Task: estimate the DFT-HSE06 result for a pair made of a phosphorus atom occupying a silicon lattice site and a carbon atom occupying a silicon lattice site in alpha-quartz silicon dioxide (charge 0, spin 1/2, about C1 symmetry, nucleus: Si with 4 O at 1.61 to 1.62 Å, 2.89 Å from the atom with the most spin) (remark: this charge is never the stable one).
Answer: integrated spin magnetization in the atom's Voronoi volume 0.013 electrons, atomic s spin population ρs (PAW sphere) 0.001 electrons, local p-channel spin population (PAW-sphere projection) 0.004 electrons and d-projected spin magnetization within the atom's PAW sphere 0.005 electrons

Q: What does DD-PBE0 on HSE06 geometries give for a nitrogen atom occupying an oxygen lattice site in monoclinic hafnia (charge +2, spin 1/2, on the O site with 3 Hf at a mean 2.08 Å, about C1 symmetry, nucleus: Hf with 7 O at 2.03 to 2.26 Å, 3.09 Å from the atom with the most spin)?
A: The integrated spin magnetization in the atom's Voronoi volume is 0.010 electrons.

Task: estimate the DFT-HSE06 result for a pair made of a substitutional gold impurity and a substitutional aluminum impurity in diamond cubic silicon (charge +1, spin 1/2, about Cs symmetry, nucleus: Si with 4 Si at 2.35 to 2.36 Å, 3.74 Å from the atom with the most spin, mean of 2 alike).
Answer: integrated spin magnetization in the atom's Voronoi volume 0.030 electrons, atomic s spin population ρs (PAW sphere) 0.002 electrons, local p-channel spin population (PAW-sphere projection) 0.013 electrons and d-projected spin magnetization within the atom's PAW sphere 0.001 electrons

Q: What does PBEsol on HSE06 geometries give for titanium at an interstitial site in β-silicon nitride (charge +1, spin 3/2, about S6 symmetry, nucleus: Ti with 6 N at 2.43 Å, part of the defect and with the most spin)?
A: The integrated spin magnetization in the atom's Voronoi volume is 2.257 electrons.

Q: What does r²SCAN on HSE06 geometries give for a boron atom occupying a carbon lattice site in 4H-silicon carbide (4H polytype, charge 0, spin 1/2, on the quasi-cubic site of C, about C1 symmetry, nucleus: Si with 3 C at 1.87 to 1.90 Å and 1 B at 1.99 Å, 1.99 Å from the atom with the most spin)?
A: The integrated spin magnetization in the atom's Voronoi volume is 0.077 electrons.

Q: What does PBEsol on HSE06 geometries give for a nitrogen atom occupying an oxygen lattice site in tetragonal rutile stannic oxide (charge +3, spin 1, about C1 symmetry, nucleus: Sn with 5 O at 1.97 to 2.07 Å, 2.56 Å from the atom with the most spin) (remark: this charge is never the stable one)?
A: The integrated spin magnetization in the atom's Voronoi volume is 0.014 electrons.

Q: What does r²SCAN on HSE06 geometries give for interstitial H in zinc-blende GaAs [F-43m] (charge 0, spin 1/2, about C3v symmetry, nucleus: Ga with 4 As at 2.44 to 2.46 Å, 5.86 Å from the atom with the most spin, mean of 3 alike) (remark: this charge is never the stable one)?
A: The integrated spin magnetization in the atom's Voronoi volume is 0.014 electrons.

Task: estimate the PBEsol on HSE06 geometries result for a titanium atom occupying a zirconium lattice site in monoclinic zirconium dioxide [P2_1/c, No. 14] (charge -2, spin 1, about C1 symmetry, nucleus: Zr with 7 O at 1.98 to 2.32 Å, 3.93 Å from the atom with the most spin).
Answer: integrated spin magnetization in the atom's Voronoi volume 0.029 electrons

Task: estimate the r²SCAN on HSE06 geometries result for interstitial N in alpha-Al2O3 [R-3c] (charge +1, spin 1, about C1 symmetry, nucleus: Al with 5 O at 1.78 to 2.00 Å and 1 N at 1.90 Å, 1.9 Å from the atom with the most spin) (remark: a lower, rearranged state exists; the ground state is unsure).
Answer: integrated spin magnetization in the atom's Voronoi volume 0.029 electrons

Q: What does r²SCAN on HSE06 geometries give for a vacancy of Si in zinc-blende SiGe [F-43m] (an ordered alloy, charge +1, spin 1/2, about C3v symmetry, nucleus: Si with 4 Ge at 2.40 to 2.41 Å, 9.82 Å from the atom with the most spin, mean of 3 alike) (remark: sensitive to the k-mesh)?
A: The integrated spin magnetization in the atom's Voronoi volume is 0.006 electrons.

Task: estimate the DFT-HSE06 result for an iron atom occupying a hafnium lattice site in monoclinic HZO [Pc, No. 7] (polar orthorhombic phase, Hf and Zr in alternate (001) planes, charge 0, spin 3, about C1 symmetry, nucleus: Fe with 6 O at 2.03 to 2.09 Å, part of the defect and with the most spin) (remark: a lower, rearranged state exists).
Answer: integrated spin magnetization in the atom's Voronoi volume 4.300 electrons, atomic s spin population ρs (PAW sphere) 0.011 electrons, local p-channel spin population (PAW-sphere projection) 0.015 electrons and d-projected spin magnetization within the atom's PAW sphere 4.226 electrons

Task: estimate the r²SCAN on HSE06 geometries result for a technetium atom occupying a gallium lattice site in monoclinic IGZO [P2/m, No. 10] (Ga and Zn ordered in rows, charge +3, spin 1/2, about Cs symmetry, nucleus: Tc with 5 O at 1.76 to 2.11 Å, part of the defect and with the most spin).
Answer: integrated spin magnetization in the atom's Voronoi volume 0.698 electrons

Task: estimate the PBEsol on HSE06 geometries result for a vacancy of O in hexagonal La2O3 [P-3m1] (charge -1, spin 1/2, on the O site with 6 La at a mean 2.73 Å, about C3v symmetry, nucleus: La with 7 O at 2.31 to 2.76 Å, 3.86 Å from the atom with the most spin, mean of 3 alike) (remark: this charge is never the stable one; the defect's images may have set the spin's place).
Answer: integrated spin magnetization in the atom's Voronoi volume 0.009 electrons